Calculated properties

In8Bi4SeS3 (space group C222) by AM05 -> density of states within about 0.4 eV of the Fermi level 0.322 states/eV per atom